Calculated properties

| formula | space group | case | theory | result |
|---|---|---|---|---|
| MgCdBr₄ | - | freestanding sheet | DFT-PBEsol | lowest ω_opt(Γ) (< 0 if imaginary) 57.78 cm^-1 |
| BeCdSSe | R3m | - | DFT-PBEsol | lowest ω_opt(Γ) (< 0 if imaginary) 64.16 cm^-1; mean electronic dielectric constant ε_∞ 6.325; directionally averaged long-wavelength refractive index 2.515 |